DFT results

1. BaMnAl₃ [Pm-3m], neutral Al vacancy, 40-atom cell: HSE06 hybrid DFT (remark: doubtful) net magnetic moment of the simulation cell (spin only) 13.8 μ_B, largest local magnetic moment (spin contribution) 3.356 μ_B
2. cubic yttrium sesquioxide, Ru on the Y site (site 1 of 2), 1 in 16: DFT (PBEsol) net magnetic moment of the simulation cell (spin only) 1 μ_B, largest local magnetic moment (spin contribution) 0.708 μ_B
3. InAl2BAs4 [R3m], neutral As-on-Al antisite (site 2 of 2), 32-atom cell: HSE06 hybrid DFT (remark: doubtful) net magnetic moment of the simulation cell (spin only) 0.500 μ_B, largest local magnetic moment (spin contribution) 0.041 μ_B
4. magnesium diiodide [P3m1], Se on the I site (site 3 of 6), 1 in 24: DFT-LDA net magnetic moment of the simulation cell (spin only) 1.001 μ_B, largest local magnetic moment (spin contribution) 0.376 μ_B
5. Ti₂AgAl₃ [R-3m], Si on the Al site, 1 in 12: r2SCAN meta-GGA (remark: doubtful) net magnetic moment of the simulation cell (spin only) 6.001 μ_B
6. Zn3Mo2O9 [P21/m], In substituting for Mo (site 2 of 2), 1 in 4: DFT-LDA net magnetic moment of the simulation cell (spin only) 2.917 μ_B, largest local magnetic moment (spin contribution) 0.434 μ_B
7. NaLiSeO₄ [I-4], N on the O site, 25% N: r2SCAN meta-GGA net magnetic moment of the simulation cell (spin only) 1 μ_B, largest local magnetic moment (spin contribution) 0.584 μ_B
8. Sr3SiO [Pnma], As substituting for Si, 1 in 8: r2SCAN+rVV10 (remark: doubtful) net magnetic moment of the simulation cell (spin only) 0.493 μ_B, largest local magnetic moment (spin contribution) 0.008 μ_B